Task: estimate the hybrid DFT (HSE06) result for O_i defect in amorphous Ga-Zn oxide, cation ratio Ga:Zn = 1:5 (at a site where it rests at charge 0 as a peroxide ion, with O bonded to Zn at 1.99 Å, Zn at 2.02 Å, and O bonded to Zn at 2.05 Å, Zn at 2.12 Å) (remark: a learned potential made the glass; not checked against measurements, and a related check on crystals missed; one site in one model).
Answer: (0/−2) defect level above the top of the valence band 1.26 eV

Task: estimate the DD-r²SCAN result for a Pd-for-Si substitution (Pd_Si) in zinc blende SiGe (an ordered alloy, net spin 0 μB at charge 0 and 1 μB at charge -1) (remark: the same atoms are lower as another defect; the spin is unsure).
Answer: acceptor ionization energy (0/−1) 0.70 eV and (0/−1) defect level below the bottom of the conduction band 0.40 eV

Q: What does hybrid DFT (HSE06) give for substitutional defect (O2)_Te in an unsupported 2H-MoTe2 monolayer (remark: the defect holds the carrier little better than the perfect sheet does; such values missed their lab check)?
A: The (−1/−2) defect level above the top of the valence band is 1.90 eV, the (−1/−2) defect level below the bottom of the conduction band is -0.33 eV and the ε(-1/-2) vs. vacuum is -3.32 eV.

Q: What does r²SCAN with HSE06 band edges give for an As-for-N substitution (As_N) in wurtzite AlN [P63mc, No. 186] (remark: a charge may not be stable; an unsure finite-size correction; the host's gap may be too narrow)?
A: The (+6/+3) defect level above the top of the valence band is 0.18 eV and the (+6/+3) defect level below the bottom of the conduction band is 5.42 eV.

Task: estimate the DFT (r2SCAN) result for N on O's site in amorphous InGaZnO4 of low density (5.24 g/cm³) (at an O site originally bonded to Zn at 2.02 Å, Zn at 2.04 Å, In at 2.22 Å, In at 2.23 Å) (remark: a learned potential made the glass; not checked against measurements, and a related check on crystals missed; one site in one model; includes a lasting rearrangement of the glass).
Answer: (+1/−1) defect level above the top of the valence band 0.76 eV

Task: estimate the hybrid DFT (HSE06) result for free-standing 2H-MoS2 ML with Nb at one Mo site and an H atom adsorbed beside it (remark: the same atoms are lower as another defect; such values missed their lab check).
Answer: acceptor ionization energy (0/−1) 2.27 eV, (0/−1) defect level below the bottom of the conduction band -0.05 eV and ε(0/-1) vs. vacuum -4.11 eV

Q: What does r²SCAN+rVV10 + SOC give for W-for-Zr substitution in a freestanding 1T-phase ZrS2 monolayer (remark: such values missed their lab check)?
A: The (+2/+1) defect level above the top of the valence band is 0.23 eV, the (+2/+1) defect level below the bottom of the conduction band is 1.26 eV, the ε(+2/+1) vs. vacuum is -6.53 eV, the (+1/0) defect level above the top of the valence band is 0.68 eV, the donor ionization energy (+1/0) is 0.81 eV and the ε(+1/0) vs. vacuum is -6.07 eV.

Task: estimate the DD-RSH-CAM result for Ni in an interstitial position (Ni_i) in Si2ON2 [Cmc21, No. 36] (remark: a lower state may be missing; less sure for a partly filled d or f shell; a charge may not be stable; the carriers may be the host's own; the host's gap may be too wide; this method missed its lab check).
Answer: (−2/−3) defect level above the top of the valence band 7.98 eV and (−2/−3) defect level below the bottom of the conduction band 0.13 eV

Q: What does DFT (r2SCAN) give for Re on Hf's site in monoclinic HfO2 [P21/c] (in its lowest form at each charge) (remark: not checked against measurements)?
A: The acceptor ionization energy (0/−1) is 3.93 eV, the pressure derivative of the (0/-1) level position above the valence-band maximum is 15 meV/GPa and the d(EC − ET)/dp, 0/-1 level is -10 meV/GPa.

Q: What does dielectric-dependent range-separated hybrid r²SCAN give for substitutional P on the Se site in freestanding GaSe monolayer (remark: such values missed their lab check)?
A: The (+1/0) defect level above the top of the valence band is 0.67 eV, the donor ionization energy (+1/0) is 3.07 eV, the ε(+1/0) vs. vacuum is -6.13 eV, the acceptor ionization energy (0/−1) is 1.63 eV, the (0/−1) defect level below the bottom of the conduction band is 2.11 eV and the ε(0/-1) vs. vacuum is -5.17 eV.

Task: estimate the DD-RSH-CAM result for interstitial H in alpha-GeSe [Pnma] (remark: this method missed its lab check).
Answer: (+1/−1) defect level above the top of the valence band 0.89 eV and (+1/−1) defect level below the bottom of the conduction band 0.40 eV

Task: estimate the r²SCAN+rVV10 + SOC result for Ru-for-Pt substitution in a freestanding 1T-phase PtS2 monolayer (remark: such values missed their lab check).
Answer: (+1/0) defect level above the top of the valence band 0.00 eV, donor ionization energy (+1/0) 2.02 eV, ε(+1/0) vs. vacuum -6.60 eV, acceptor ionization energy (0/−1) 1.20 eV, (0/−1) defect level below the bottom of the conduction band 0.81 eV and ε(0/-1) vs. vacuum -5.40 eV

Task: estimate the DD-RSH-CAM result for Al in an interstitial position (Al_i) in wurtzite GaN [P63mc, No. 186] (remark: a lower state may be missing; this method missed its lab check).
Answer: (+3/+1) defect level above the top of the valence band 2.89 eV and (+3/+1) defect level below the bottom of the conduction band 0.74 eV

Q: What does r²SCAN with HSE06 band edges give for a Mg-for-Ta substitution (Mg_Ta) in B-Ta2O5 (remark: the host's gap is unsure; the carriers probably lie mostly on the host's atoms)?
A: The (+1/0) defect level above the top of the valence band is 1.27 eV and the donor ionization energy (+1/0) is 3.47 eV.

Task: estimate the DD-RSH-CAM result for a Sb-for-Se substitution (Sb_Se) in cubic ZnSe (remark: a charge may not be stable; this method missed its lab check).
Answer: (+3/+1) defect level above the top of the valence band 0.21 eV, (+3/+1) defect level below the bottom of the conduction band 2.87 eV, (+1/0) defect level above the top of the valence band 0.79 eV, donor ionization energy (+1/0) 2.29 eV, acceptor ionization energy (0/−1) 1.33 eV and (0/−1) defect level below the bottom of the conduction band 1.75 eV
As measured, ZnSe (F-43m) has a defect level above the valence band of 1.3 eV (for Sb, acceptor).

Task: estimate the DFT (r2SCAN) result for Al on Zr's site next to N on O's site in HfZrO4 [Pc] (an ordered alloy, in its lowest form at each charge) (remark: not checked against measurements).
Answer: (+1/−1) defect level above the top of the valence band 1.53 eV, pressure derivative of the (+1/-1) level position above the valence-band maximum -7 meV/GPa and d(EC − ET)/dp, +1/-1 level 20 meV/GPa